* orthorhombic Ga1 Ni3 V2 (space group Cmmm, no. 65): r2SCAN meta-GGA interband ε2 (3 eV) 21, interband ε2 (5 eV) 7.5